Heusler Co2FeGe, transition: Curie / r2SCAN linear response / linear-response mean-field estimate of the Curie point: 2050 K / paramagnetic Curie temperature θ_p from linear-response theory: 1634 K / spin-wave bandwidth (linear response): 904 meV / spin wave stiffness coefficient calculated by the linear-response method: 452 meV Å²